{"formula": "4H-SiC", "case": "substitutional Bi impurity at the Si site (Bi_Si), 4H polytype, +1 charge state at the silicon h site", "xc": "HSE06 (partly with r²SCAN force constants) + T-matrix", "remark": "not checked against measurements; the defect's scattering is probably a little low; a weak resonance can come from the cell's size; from a small supercell, whose images affect the defect strongly", "resonance frequency for phonon scattering [THz]": 3.5}